First-principles data

Q: What does GGA-PBEsol give for a sodium-for-aluminum substitution in γ′-Pt₃Al (site fraction 1/8)?
A: The density of electronic states g(E) within roughly 0.4 eV on either side of the Fermi level is 0.631 states/eV per atom.